First-principles data

formula & system & theory & remark & q$_{B}$(reacting W, TS) from Bader charge analysis [e] & q$_{B}$(reacting Hf, TS) from Bader charge analysis [e] & q$_{B}$(reacting C, TS) from Bader charge analysis [e] \\
\hline
pristine W(110) & reaction Hf(MeCp)2Me(OMe) → Hf(MeCp)2(OMe)* + Me* (Hf(MeCp)2Me(OMe) = methoxo(methyl)bis(methylcyclopentadienyl)hafnium) at a full inhibitor layer of ethanol (bound by EtOH → C2H5O* + ½ H2; 6.7 per nm²), 1.48 nm² supercell & r²SCAN+rVV10 & an unconfirmed saddle; the inhibitors move aside, over an unknown barrier & 0.40 & 2.05 & -0.39 \\